When an iridium substitutional (Ir_Ge) in diamond-cubic Ge (neutral, 1 unpaired electron) is calculated with r²SCAN, the distance from Ir to Ge (the 4 nearest Ge) is 2.38 Å and the stretching force constant between Ir and Ge (the 4 nearest Ge) is 10.3 eV/Å².